Calculated properties

Compound  Space group  System  Theory  Shortest Mn–Sb bond length, q = -1 [Å]  off-center displacement of Mn (charge state -1) [Å]
zinc-blende InSb  F-43m  Mn(In)  r²SCAN+rVV10  2.70  0.10